| formula | space group | case | functional | remark | result |
|---|---|---|---|---|---|
| one Ni atom on defect-free freestanding single-layer 1T-TiS2 | - | as-landed position, N_sheet = 48 with PBC | r2SCAN+rVV10 | - | electron work function at the surface on the atom's side 5.72 eV |
| single V adatom on suspended graphene with a 555-777 divacancy (3 pentagons, 3 heptagons) | - | as-landed position, N_sheet = 70 with PBC | r2SCAN+rVV10 | - | electron work function at the surface on the atom's side 3.73 eV |
| hexagonal MoP | P-6m2 | unsupported Ø 0.59 nm nanowire with [0001] axial orientation, made, wire stoichiometry Mo3P3, 6 atoms in the 1D unit cell | PBEsol on rescaled r2SCAN geometries | this method missed its lab check on elements' work functions | Φ 4.21 eV |
| bare W(110) slab | - | inhibitor layer of ethanol (bound by EtOH → C2H5O* + ½ H2), supercell area 1.48 nm², surface density 0.7 molecules per nm² | r2SCAN+rVV10 | - | workfunction 4.41 eV |
| Al adatom layer on the (111) face of platinum | - | 1.29 nm² of surface per periodic cell | rev-vdW-DF2 | - | Φ(θ = 14.8 nm⁻²) 4.67 eV; adsorbate Bader charge, averaged over the adlayer, at 14.8 adsorbates/nm² 0.88 e; Φ(θ = 15.5 nm⁻²) 4.34 eV; adsorbate Bader charge, averaged over the adlayer, at 15.5 adsorbates/nm² 0.82 e |
| tetragonal TaAs | I4_1md | unsupported 0.69-nm-thick nanosheet with (100) faces, made, thickness of 4 atomic planes | PBEsol on rescaled r2SCAN geometries | this method missed its lab check on elements' work functions | Φ 4.80 eV |
| cubic AlPt | P2_13 | unsupported Ø 0.48 nm nanowire with [100] axial orientation, made, wire stoichiometry Al3Pt3, 6 atoms in the 1D unit cell | r2SCAN meta-GGA | this method missed its lab check on elements' work functions; partly reconstructed from the ideal cut | Φ 4.50 eV |
| CH3O on Ni(111) | - | 0.85 nm² of surface per periodic cell | rev-vdW-DF2 | - | Φ(θ = 1.2 nm⁻²) 4.66 eV; adsorbate Bader charge, averaged over the adlayer, at 1.2 adsorbates/nm² -0.49 e; Φ(θ = 2.4 nm⁻²) 4.12 eV; adsorbate Bader charge, averaged over the adlayer, at 2.4 adsorbates/nm² -0.51 e; Φ(θ = 4.7 nm⁻²) 3.36 eV; adsorbate Bader charge, averaged over the adlayer, at 4.7 adsorbates/nm² -0.54 e |